dangling bond on a Ga atom bonded to three N, with Cl added, near the interface of SiO$_2$ on the polar orientations of Al$_{0.25}$Ga$_{0.75}$N, depth 0.6 Å in Al$_{0.25}$Ga$_{0.75}$N from interface 1 between metal-polar (0001) Al$_{0.25}$Ga$_{0.75}$N and SiO$_2$ by r²SCAN (remark: one site in one model; one charge is only metastable; a lower structure may be missing; the passivant also bonds to other atoms; the passivant doesn't stay bonded at the defect; the defect moves or rebonds away from this site; a nearby site is lower; a lower state of another sort isn't counted; the same calculation in HSE06 missed its lab check) → transition level above valence band of Al0.25Ga0.75N (0/-1) 3.56 eV, transition level above valence band of Al0.25Ga0.75N (0/-2) 3.42 eV
a Ga vacancy near the interface of Si3N4 on the polar faces of Al0.25Ga0.75N, 0.7 Å into the Al0.25Ga0.75N from interface 1, the metal face, (0001), of Al0.25Ga0.75N against Si3N4, at a site bonded to 4 N by r²SCAN (remark: one site in one model; the same calculation in HSE06 missed its lab check) → transition level above valence band of Al0.25Ga0.75N (-1/-2) 1.77 eV, transition level above valence band of Al0.25Ga0.75N (-2/-3) 2.32 eV
near-interface O interstitial at Al$_2$O$_3$ on Al$_{0.25}$Ga$_{0.75}$N(0001), 5.9 Å into the Al0.25Ga0.75N from interface 1, the Ga face, (0001), of Al0.25Ga0.75N against Al2O3, bonded to 1 Al + 3 Ga at charge +2, bonded to 1 Al + 2 Ga at charge -2 by HISS (remark: one site in one model; a metastable level in HSE06; includes a wider rearrangement of the stack; the defect moves or rebonds away from this site; the same calculation in HSE06 missed its lab check) → transition level above valence band of Al0.25Ga0.75N (+2/+1) 1.97 eV, transition level above valence band of Al0.25Ga0.75N (+1/0) 2.01 eV